Calculated properties

With HSE06 on r²SCAN geometries, we obtain for an O atom (bonded to 1 In, 2 Ga and 1 Zn; to 2 Ga and 1 Zn without the defect; 3.36 Å from the defect) at an O vacancy holding two H (charge 0; as two H on metals; the missing O was bonded to 2 In and 2 Zn; nearest metals Zn at 1.8 Å, Zn at 2.0 Å, In at 2.2 Å, Ga at 3.4 Å and Ga at 3.5 Å) in amorphous InGaZnO$_4$ cooled from the melt at 270 K/ps (remark: such values missed their lab check; a learned potential made the glass; includes a lasting rearrangement of the glass) a nuclear quadrupole coupling constant C_Q of ¹⁷O of 3.48 MHz.
With transition-state theory on PBEsol, we obtain for an isolated Ru adatom at the B step of Ru(0001) (triangular microfacet) whose edge row has Sn in every third site (remark: the same calculation in r2SCAN+rVV10 missed its lab check on barriers; functionals disagree on its spin; the added element's arrangement is assumed) a single-path hop rate of a step-attached adatom along the step foot at 25 °C of 3.8e-08 s⁻¹, a single-path hop rate of a step-attached adatom along the step foot at 100 °C of 0.00038 s⁻¹, a single-path hop rate of a step-attached adatom along the step foot at 250 °C of 14 s⁻¹ and a single-path hop rate of a step-attached adatom along the step foot at 400 °C of 4700 s⁻¹.
With r²SCAN-D4//ωB97X-D3(BJ), we obtain for gaseous TeI (name: tellurium monoiodide) (remark: not checked against measurements; probably a little low, as the bonds to iodine come out too short) an EA_v of 2.13 eV and a vertical detachment energy of the anion of 2.25 eV.
With HSE06 ΔSCF on r²SCAN+rVV10 geometries, we obtain for a surface O atom (bonded to H and Si, and to Hf of the adsorbate; level with the adsorbate-free surface's top heavy atom) beside the adsorbed product of the step O-HfCl3* + MeOH → O-HfCl2(OMe)* + HCl (earlier: HfCl4 binds at O-H and loses Cl as HCl) on α-cristobalite SiO$_2$(101) with 4.9 Q³ silanols/nm² (0.61 nm⁻² coverage) (remark: its lab check passed, but had no case like this; the product may have lower forms) an O 1s BE (vs. E$_{vac}$ of the adsorbate-free surface, one-point calibration to experiment) of 539.38 eV and an O 1s BE shift from the substrate signal of 1.43 eV.
Calculations on ZnMe2 adsorbed on Si(100)-(2×1), with one Cl on each dimer atom (coverage 0.85 per nm², reacted: split into ZnCH3Cl (with Cl from the surface, unbound) and CH3 (on Si), 1 Zn-C bond opened) with ωB97M-V//r²SCAN+rVV10 (remark: not checked against measurements; other products may be lower) yield a reactive adsorption energy E$_{ads}$ vs. gas-phase adsorbate (more negative = stronger binding) of -1.17 eV.
Calculations on the ligand transfer F* + AlCl(CH3)2 → Cl* + AlF(CH3)2, which hands Cl to a top Ga atom (originally bonded to 3 F and 2 O; already with 1 Cl in place of as many F) on β-Ga$_2$O$_3$(010) slab with a fluorinated surface holding 11.6 F per nm² (1.37 nm² slab cell) with ωB97M-V//r²SCAN+rVV10 (remark: not checked against measurements; the surface is metastable, as it has a lower form) yield an adsorption energy E$_{ads}$ prior to reaction, with negative values for exothermic adsorption of -2.08 eV.
With r²SCAN+rVV10, we obtain for the band of the up-and-down vibration of H bonded to three Mo (mixed with the in-plane vibration of H bonded to three Mo; one mode per cell) at the reacting site before the step Br* + H* → HBr (earlier: HBr dissociates at a bond to H) on adsorbate-free Mo(110) (1.1 nm² per periodic cell) (remark: not checked against measurements) an IR intensity per cell from the dynamic dipole normal to the surface of 0.2 km/mol.
Calculations on the ligand transfer F* + NbCl5 → Cl* + NbFCl4, which hands Cl to a top Hf atom (originally bonded to 5 F and 3 O) on fluorinated monoclinic HfO2(-111), with 18.3 F per nm² (1.31 nm² cell) with HSE06-D3(BJ)//r²SCAN+rVV10 (remark: not checked against measurements; the starting site has a lower form; the surface is metastable, as it has a lower form) yield an adsorption energy E$_{ads}$ prior to reaction, with negative values for exothermic adsorption of -0.96 eV, a ΔE from separated reactants to adsorbed products, prior to desorption of -1.17 eV and a ΔE (separated reactants → separated products, most stable surface structure found) of 0.14 eV.
Calculations on a nitrogen–silicon divacancy (VN–VSi) in β-trisilicon tetranitride (charge 0, spin 1/2, on the N site with 3 Si at a mean 1.73 Å, about Cs symmetry, nucleus: Si with 4 N at 1.62 to 1.78 Å, 3.39 Å from the atom with the most spin, mean of 2 alike) with HSE06 yield a Voronoi spin population of the atom of 0.000 electrons and a d-orbital spin population in the atom's PAW sphere of 0.001 electrons.
With ωB97M-V//r²SCAN+rVV10, we obtain for the reaction [C2H5S2]* + MoO2Cl2 → Cl* + [C2H5S2]MoO2Cl at a full inhibitor layer of 1,2-ethanedithiol (bound by ethanedithiol + OH* → C2H5S2* + H2O; 2.7 per nm²) on non-crystalline Al$_2$O$_3$ with 7.2 surface OH groups per square nanometer (in-plane cell area 1.11 nm²) (remark: not checked against measurements; an unconfirmed saddle; one patch of a glass that a learned potential made; the slab has a lower form) an apparent barrier (transition state vs. separated reactants) of -0.59 eV and a reaction barrier from the adsorbed state of 0.52 eV.
With r²SCAN+rVV10, we obtain for the reaction Si-C + H2 → Si-H + H-C of one molecule with one Si-C bond in hydrogenated amorphous silicon carbide (SiC:H) with 42% H (modelled as Si40C44H60) (at one 1.88 Å bond picked as typical, with the attacked Si bonded to 1 H and 3 C, and the leaving C to 2 H and 2 Si at angles of 108°, 111° and 112° to the bond, with the molecule beside it, before it reacts) (remark: the glass is a bond-switching model) a separation between the Si under attack and the departing C of 1.88 Å, a Si(attacked)–H(attacking, from the molecule) distance of 3.18 Å, an attacking hydrogen–transferred hydrogen separation of 0.74 Å and a distance of the transferred hydrogen atom from the leaving carbon atom of 3.14 Å.
With transition-state theory on rev-vdW-DF2//r²SCAN+rVV10, we obtain for the reaction [C2H3O2]* + MoF6 → F* + [C2H3O2]MoF5* at a full inhibitor layer of acetic acid (bound by AcOH → C2H3O2* + ½ H2; 7.4 per nm²) on clean tungsten (110) surface (cell footprint 1.48 nm², gas pressure set to 10 Pa) (remark: not checked against measurements; each molecule is taken to wait as the bound ion; with estimated vibrations) a log10(k_−1/s⁻¹) for the reverse step at 400 °C of -5.7 and a log10 of the reactive sticking coefficient at 400 °C of -20.2.
With rev-vdW-DF2, we obtain for CHCCCH$_2$CHCO* on Rh(211) a closest C(ads)–Rh(surf) contact of 2.00 Å, a closest O(ads)–Rh(surf) contact of 2.29 Å, a longest intra-adsorbate C-C bond length of 1.53 Å and an intramolecular C–O bond length of the adsorbed species of 1.24 Å.
Calculations on gaseous VMe (name: methylvanadium) with PBE0-D3(BJ)//ωB97X-D3(BJ) (remark: not checked against measurements; a structure keeps a stray imaginary mode) yield an adiabatic ionisation energy of 6.83 eV.
With harmonic transition-state theory on optB88-vdW//rev-vdW-DF2, we obtain for the reaction Co(iPr-amd)* + O* → Co(CH3CH(CH2)NC(CH3)NCH(CH3)CH3)* + OH* on Co(0001) (iPr-amd: N,N'-diisopropylacetamidinate) (remark: the same calculation in rev-vdW-DF2 missed its lab check on barriers) a log10(k$_f$/s⁻¹) at 200 °C, per site at unit coverages of -3.3, a log10(k$_f$/s⁻¹) at 300 °C, per site at unit coverages of -0.5, a log10(k$_f$/s⁻¹) at 400 °C, per site at unit coverages of 1.4 and a log10 of the site-normalized backward rate constant in s⁻¹ at unit coverages, 300 °C of 2.3.
With r²SCAN-D4//PBE0-D3(BJ), we obtain for the gas-phase reaction Pb(OEt)2 → PbH(OEt) + MeCHO (remark: not checked against measurements; the saddle lies below the separated products) an enthalpy of activation, ΔH‡, at T = 298 K for one step of 98.6 kJ/mol.